DFT results

compound & system & theory & net spin on all the Al atoms [electrons] & net spin on all the Mg atoms [electrons] & net spin on all the N atoms [electrons] & net spin on all the O atoms [electrons] \\
\hline
α-aluminium oxide & N$_{O}$–Mg$_{Al}$ complex, net charge 0, spin quantum number 1, approx. C1 local symmetry & HSE06 & 0.02 & 0.02 & 1.59 & 0.37 \\